Computed values

With r²SCAN, we obtain for CaIr4B4 (space group P42/nmc) an absorption of a small sphere in water (400 to 700 nm) of 13 μm²/μm³ and an absorption of a small sphere in water (700 to 1350 nm) of 5.2 μm²/μm³.